formula & space group & system & lab value & theory & remark & result \\
\hline
CdHgIr2O6 & Amm2, No. 38 & - & - & DFT (LDA) & doubtful & average DOS within approximately ±0.4 eV of the Fermi level 0.566 states/eV per atom \\
HfTiMo2Si4 & Pmm2 & - & - & rVV10 & - & average DOS within approximately ±0.4 eV of the Fermi level 0.585 states/eV per atom \\
TaN & P-62m & - & - & DFT-PBE & - & average DOS within approximately ±0.4 eV of the Fermi level 0.102 states/eV per atom \\
TiCo6Si6 & P6/mmm, No. 191 & - & - & DFT-PBEsol & - & average DOS within approximately ±0.4 eV of the Fermi level 0.636 states/eV per atom \\
Fe3Sn & Fm-3m, No. 225 & - & Fe3Sn (D0_19, P63/mmc): ordered moment = 2.27 μB (for Fe, 77 K) & revTPSS & - & average DOS within approximately ±0.4 eV of the Fermi level 0.858 states/eV per atom; spin polarization P close to the Fermi level -42.93 %; maximum site-projected spin moment 2.551 μ_B \\
TiMoAl10 & P312, No. 149 & - & - & DFT-PBEsol & doubtful & average DOS within approximately ±0.4 eV of the Fermi level 0.479 states/eV per atom \\
Sn2GeSi & P3m1, No. 156 & - & - & DFT (r2SCAN) & doubtful & average DOS within approximately ±0.4 eV of the Fermi level 0.116 states/eV per atom \\
Nb3Al5 & Pmmm, No. 47 & Ga substitutional on Al (site 1 of 4), 1 in 20 & - & DFT-PBEsol & - & average DOS within approximately ±0.4 eV of the Fermi level 0.523 states/eV per atom \\
Hf2ZrTi2N5 & C2/m, No. 12 & neutral missing N atom (next to 3 Hf, 2 Ti and 1 Zr), 30-atom cell & - & DFT (r2SCAN) & - & average DOS within approximately ±0.4 eV of the Fermi level 0.405 states/eV per atom \\
Nb2AsP & Imm2, No. 44 & neutral missing Nb atom (next to 2 As and 4 P), 36-atom cell & - & DFT-PBEsol & - & average DOS within approximately ±0.4 eV of the Fermi level 0.473 states/eV per atom \\
Ti4CN3 & Pmmm, No. 47 & - & - & LAK & - & average DOS within approximately ±0.4 eV of the Fermi level 0.340 states/eV per atom \\
CoNiCu2Al6 & P3m1, No. 156 & - & - & DFT-PBEsol & - & average DOS within approximately ±0.4 eV of the Fermi level 0.238 states/eV per atom \\
ScGaN2 & P4/mmm, No. 123 & - & - & DFT (r2SCAN) & doubtful & average DOS within approximately ±0.4 eV of the Fermi level 0.015 states/eV per atom \\
rock salt TiN & - & - & - & DFT-PBEsol & doubtful: the k-mesh, or the interpolation on it, may be too coarse & average DOS within approximately ±0.4 eV of the Fermi level 0.412 states/eV per atom \\
Hf3ZrN4 & Pm-3m & - & - & WC & - & average DOS within approximately ±0.4 eV of the Fermi level 0.315 states/eV per atom \\
TaMoSSe3 & P3m1, No. 156 & N substitutional on S, 1 in 4 & - & rev-vdW-DF2 & - & average DOS within approximately ±0.4 eV of the Fermi level 0.424 states/eV per atom \\